Computed values

| crystal | case | functional | remark | result |
|---|---|---|---|---|
| F_i at the AlAs/GaAs(001) heterointerface | areal density 1.56 × 10¹⁴ cm⁻² | r2SCAN | - | segregation energy (from the interior of GaAs) -0.80 eV; segregation energy (from the interior of AlAs) -0.12 eV; partition energy (inside AlAs less inside GaAs) -0.68 eV |
| Se in place of Si at the interface of NiSi(101) on Si(111) | 1.95×10¹⁴ per cm² | r2SCAN | an idealized interface; this method failed its lab check | segregation energy (from the interior of Si) -2.61 eV; segregation energy (from the interior of NiSi) -2.41 eV; partition energy (inside NiSi less inside Si) -0.19 eV; shift of the electron barrier (doped less clean) -0.13 eV |
| interstitial Li atom at the Si0.5Ge0.5-on-Si(111) interface | areal density 1.95 × 10¹⁴ cm⁻² | HSE06 | the alloy is an ordered stand-in | segregation energy (from the interior of Si) -0.03 eV; segregation energy (from the interior of Si0.5Ge0.5) 0.01 eV; partition energy (inside Si0.5Ge0.5 less inside Si) -0.04 eV |
| antimony substituted for arsenic at the interface of In0.25Ga0.75As grown on GaAs(001) | areal density 1.56 × 10¹⁴ cm⁻² | r2SCAN | - | segregation energy (from the interior of GaAs) 0.00 eV; segregation energy (from the interior of In0.25Ga0.75As) -0.04 eV; partition energy (inside In0.25Ga0.75As less inside GaAs) 0.04 eV; shift of the band offsets (In0.25Ga0.75As less GaAs) 0.00 eV |
| N substituting for Ge at the NiGe(101)/Ge(111) interface | areal density 1.79 × 10¹⁴ cm⁻² | r2SCAN | another sort of site lies lower; an idealized interface; this method failed its lab check | segregation energy (from the interior of Ge) -2.10 eV; segregation energy (from the interior of NiGe) -1.97 eV; partition energy (inside NiGe less inside Ge) -0.13 eV |
| P impurity on a mixed (Ge,Si) site at the interface between Ti5Si3(0001) and Si0.5Ge0.5(111) | areal density 1.88 × 10¹⁴ cm⁻² | HSE06 | another sort of site lies lower; the contact is strongly strained; the reference site may not be converged; an idealized interface; the same calculation in r2SCAN failed its lab check | segregation energy (from the interior of Si0.5Ge0.5) -2.16 eV; segregation energy (from the interior of Ti5Si3) -0.78 eV; partition energy (inside Ti5Si3 less inside Si0.5Ge0.5) -1.38 eV |
| gallium substituting for silicon at the Ag(111)/Si(111) interface | areal density 1.95 × 10¹⁴ cm⁻² | r2SCAN | another sort of site lies lower; an idealized interface; this method failed its lab check | segregation energy (from the interior of Si) -0.48 eV; shift of the electron barrier (doped less clean) -0.05 eV |
| Mo in place of Ni at the interface of NiSi0.5Ge0.5(010) on Si0.5Ge0.5(001) | 1.62×10¹⁴ per cm² | r2SCAN | an idealized interface; this method failed its lab check | segregation energy (from the interior of NiSi0.5Ge0.5) -0.31 eV; shift of the electron barrier (doped less clean) 0.01 eV |
| Al substituting for Si at the Sc3Si5(11-20)/Si(001) interface | areal density 1.12 × 10¹⁴ cm⁻² | r2SCAN | a nearly equal site gives another shift; the reference site may not be converged; an idealized interface; this method failed its lab check | segregation energy (from the interior of Si) -1.08 eV; segregation energy (from the interior of Sc3Si5) 0.16 eV; partition energy (inside Sc3Si5 less inside Si) -1.24 eV |
| bismuth sitting on arsenic or phosphorus sites where the In0.5Ga0.5P layer meets the underlying GaAs(001) | areal density 1.56 × 10¹⁴ cm⁻² | HSE06 | - | segregation energy (from the interior of GaAs) 0.00 eV; segregation energy (from the interior of In0.5Ga0.5P) -0.14 eV; partition energy (inside In0.5Ga0.5P less inside GaAs) 0.14 eV; shift of the band offsets (In0.5Ga0.5P less GaAs) 0.00 eV |
| interstitial H at the TiN(111)/GaN(10-10) interface | areal density 3.03 × 10¹⁴ cm⁻² | HSE06 | the contact is strongly strained; the reference site may not be converged; a lone dopant may differ; an idealized interface; the same calculation in r2SCAN failed its lab check on Si and Ge | segregation energy (from the interior of GaN) -4.30 eV; segregation energy (from the interior of TiN) -3.39 eV; partition energy (inside TiN less inside GaN) -0.91 eV |
| Sn substituting for Si at the interface between GaP and the Si(001) substrate | areal density 0.84 × 10¹⁴ cm⁻² | r2SCAN | - | segregation energy (from the interior of Si) -0.09 eV; shift of the band offsets (GaP less Si) 0.01 eV |
| Br as an interstitial at the interface of Si on Si0.75Ge0.25(001) | 0.83×10¹⁴ per cm² | r2SCAN | the alloy is an ordered stand-in | segregation energy (from the interior of Si0.75Ge0.25) -0.02 eV; segregation energy (from the interior of Si) -0.07 eV |
| Se in place of N at the interface of In0.25Ga0.75N on GaN(0001) | 2.85×10¹⁴ per cm² | HSE06 | - | segregation energy (from the interior of GaN) -0.49 eV; segregation energy (from the interior of In0.25Ga0.75N) -0.13 eV; partition energy (inside In0.25Ga0.75N less inside GaN) -0.36 eV |
| H_i at the In0.25Ga0.75N/GaN(0001) heterointerface | areal density 2.85 × 10¹⁴ cm⁻² | r2SCAN | - | segregation energy (from the interior of GaN) -0.57 eV; segregation energy (from the interior of In0.25Ga0.75N) -0.04 eV; partition energy (inside In0.25Ga0.75N less inside GaN) -0.53 eV |
| interstitial O atom at the Si0.75Ge0.25-on-Si(110) interface | areal density 1.19 × 10¹⁴ cm⁻² | r2SCAN | the alloy is an ordered stand-in | segregation energy (from the interior of Si) -0.11 eV; segregation energy (from the interior of Si0.75Ge0.25) -0.01 eV; partition energy (inside Si0.75Ge0.25 less inside Si) -0.10 eV; shift of the band offsets (Si0.75Ge0.25 less Si) -0.01 eV |
| substitutional Bi on the Si site at the C49-TiSi2(131)/Si(111) interface | areal density 1.3 × 10¹⁴ cm⁻² | r2SCAN | the reference site may not be converged; an idealized interface; this method failed its lab check | segregation energy (from the interior of Si) -1.20 eV; segregation energy (from the interior of C49-TiSi2) -2.42 eV; partition energy (inside C49-TiSi2 less inside Si) 1.21 eV |
| bismuth substituted for arsenic at the interface of Al0.5Ga0.5As grown on GaAs(001) | areal density 1.56 × 10¹⁴ cm⁻² | r2SCAN | - | segregation energy (from the interior of GaAs) 0.00 eV; segregation energy (from the interior of Al0.5Ga0.5As) -0.19 eV; partition energy (inside Al0.5Ga0.5As less inside GaAs) 0.19 eV; shift of the band offsets (Al0.5Ga0.5As less GaAs) 0.00 eV |
| zinc sitting on aluminum or gallium sites where the AlAs layer meets the underlying GaAs(001) | areal density 1.56 × 10¹⁴ cm⁻² | HSE06 | - | segregation energy (from the interior of GaAs) 0.04 eV; segregation energy (from the interior of AlAs) -0.22 eV; partition energy (inside AlAs less inside GaAs) 0.27 eV |
| Be in place of Ga at the interface of Pt(001) on GaAs(001) | 1.56×10¹⁴ per cm² | HSE06 | a nearly equal site gives another shift; the reference site may not be converged; a lone dopant may differ; an idealized interface; the same calculation in r2SCAN failed its lab check on Si and Ge | segregation energy (from the interior of GaAs) -0.57 eV |
| platinum contact on GaN, Pt(001)/GaN(0001), with silicon on the gallium site at the interface | areal density 1.42 × 10¹⁴ cm⁻² | r2SCAN | a nearly equal site gives another shift; the reference site may not be converged; a lone dopant may differ; an idealized interface; this method failed its lab check on Si and Ge | segregation energy (from the interior of GaN) -1.31 eV |
| Co in place of Ti at the interface of C49-TiSi2(010) on Si(001) | 0.84×10¹⁴ per cm² | r2SCAN | another sort of site lies lower; the contact is strongly strained; an idealized interface; this method failed its lab check | segregation energy (from the interior of C49-TiSi2) -1.51 eV |
| nickel substitution for platinum at the PtSi(110)/Si(111) interface | areal density 1.3 × 10¹⁴ cm⁻² | r2SCAN | an idealized interface; this method failed its lab check | segregation energy (from the interior of PtSi) 0.15 eV; shift of the electron barrier (doped less clean) 0.01 eV |
| scandium substitution for nickel at the NiGe(010)/Ge(001) interface | areal density 1.55 × 10¹⁴ cm⁻² | r2SCAN | another sort of site lies lower; a lone dopant may differ; an idealized interface; this method failed its lab check | segregation energy (from the interior of NiGe) -1.33 eV |